{"compound": "Zn3SeS2", "space_group": "No. 9", "method": "r²SCAN", "elastic constant (C46) [GPa]": -12.5}
{"compound": "zirconium vanadium oxide ZrV2O6", "space_group": "No. 8", "method": "r2SCAN+U and HSE06", "largest shear thickness coupling k2 [%]": 8.4, "largest clamped film e31f [C/m²]": 2.36, "largest harvesting figure [GPa]": 13.3}
{"compound": "lithium zirconium oxide Li6Zr2O7", "space_group": "No. 15", "method": "r²SCAN", "rms displacement along one axis at 298 K (Li) [Å]": 0.113, "rms displacement along one axis at 298 K (Zr) [Å]": 0.060, "rms displacement along one axis at 298 K (O) [Å]": 0.093}
{"compound": "calcium zinc oxide Ca2ZnO3", "space_group": "No. 71", "system": "electrons in the conduction band", "method": "r2SCAN+SOC", "Seebeck coefficient at 300 K (doping 1e+18 per cm³) [μV/K]": -370, "Seebeck coefficient at 300 K (doping 1e+19 per cm³) [μV/K]": -183, "Seebeck coefficient at 300 K (doping 1e+20 per cm³) [μV/K]": -54}
{"compound": "tetradymite-type Bi2Te2Se", "space_group": "R-3m", "method": "r2SCAN+SOC", "remark": "The undoped crystal's own electrons and holes change the coefficient by 10 μV/K or more up to 10¹⁸ per cm³ at 300 K, up to 10¹⁹ at 600 K and up to 10²⁰ at 900 K, and the second set's often at heavier doping and lower temperature too. Those values, of which some even have their sign reversed, hang on the gap, and on giving electrons and holes the same relaxation time. r2SCAN usually makes a gap too narrow. HSE06 gives these bands a gap of 0.27 eV", "undoped Seebeck coefficient with scattering by density of states (300 K) [μV/K]": -364, "undoped Seebeck coefficient with scattering by density of states (600 K) [μV/K]": -197, "undoped Seebeck coefficient with scattering by density of states (900 K) [μV/K]": -147}
{"compound": "Zn4KSb3O12", "space_group": "No. 146", "method": "r²SCAN", "elastic constant (C11) [GPa]": 199, "elastic constant (C12) [GPa]": 103, "elastic constant (C13) [GPa]": 84.5, "elastic constant (C33) [GPa]": 206, "elastic constant (C44) [GPa]": 54.2, "elastic constant (C14) [GPa]": -2.7}
{"compound": "rock-salt scandium nitride", "method": "r²SCAN", "Frohlich binding (hole) [meV]": 50, "Frohlich binding (electron) [meV]": 42}
{"compound": "lithium samarium copper phosphide LiSmCu2P2", "space_group": "No. 164", "method": "r2SCAN+SOC", "remark": "The undoped crystal's own electrons and holes change the coefficient by 10 μV/K or more up to 10²¹ per cm³ at 300 K, up to 10²¹ at 600 K and up to 10²¹ at 900 K, and the second set's often at heavier doping and lower temperature too. Those values, of which some even have their sign reversed, hang on the overlap, and on giving electrons and holes the same relaxation time. r2SCAN can close a real gap. In the DFT code and without spin-orbit coupling, HSE06 gives these bands no gap", "undoped Seebeck coefficient (a, 300 K) [μV/K]": 1, "undoped Seebeck coefficient (a, 600 K) [μV/K]": 5, "undoped Seebeck coefficient (a, 900 K) [μV/K]": 10, "undoped Seebeck coefficient (c, 300 K) [μV/K]": -12, "undoped Seebeck coefficient (c, 600 K) [μV/K]": -22, "undoped Seebeck coefficient (c, 900 K) [μV/K]": -27}